Computed values

| Compound | Symmetry | System | Functional | Remark | Result |
|---|---|---|---|---|---|
| Sr2SbTaO6 | I4/m | - | GGA-PBE | - | density ρ 6.477 g/cm3; average distance from each atom to its closest neighbor 2.153 Å; lattice parameter a 5.875 Å; unit cell dimension c 8.527 Å; mean distance between the strontium site and the 4 closest atoms 2.616 Å |
| HfSnO3 | R-3 | (0001)-plane biaxial strain: -4.5% | LDA | doubtful | electron effective mass 1.18 m_e |